Computed values

Compound & Space group & System & Theory & Calculated energy band gap [eV] \\
\hline
YFeF$_{6}$ & C2/m, #12 & 2D sheet, 2L & r2SCAN+rVV10 & 2.6 \\
NbMoAl$_{6}$ & C2/m, #12 & - & PBEsol+DMFT & 0.0 \\
LaPt$_{4}$Pd & P6/mmm, #191 & - & WC & 0.0 \\
Pt$_{3}$Ti$_{2}$NiAl$_{9}$ & R3, #146 & - & DFT (r2SCAN) & 0.0 \\